Calculated properties

compound; system; method; result
gaseous C2F5Cl; name: chloropentafluoroethane; ωB97X-D3(BJ); "Hirshfeld charge on each F atom -0.07 e; least positive Hirshfeld partial charge among the carbon atoms 0.13 e; maximum Hirshfeld partial charge among the C atoms 0.19 e; charge on the Cl atom from Hirshfeld population analysis (HPA) 0.00 e"
gaseous CHF2O; name: difluoromethoxy radical; ωB97X-D3(BJ); "Hirshfeld charge on each F atom -0.10 e; Hirshfeld charge of the CH group 0.27 e; charge on the O atom from Hirshfeld population analysis (HPA) -0.07 e; Hirshfeld spin on each F 0.02; Hirshfeld spin population on the CH group 0.13; Hirshfeld Nα − Nβ for the O atom 0.84"